First-principles data

When CdMgTe₂ (Pmc2₁, #26) is calculated with HSE, the calculated energy band gap is 2.4 eV.
We ran r²SCAN on GaHf₄InN₂ (P6̄m2, #187) and found that its calculated energy band gap is 0.0 eV.
We ran optB88-vdW on Nb₂PtS₆ (P1̄, #2) (Cm atomic arrangement) and found that its calculated energy band gap is 0.0 eV.
When Ge6SSe4Te (Cm) (at 4.5 GPa) is calculated with MN12-SX, the calculated energy band gap is 1.0 eV.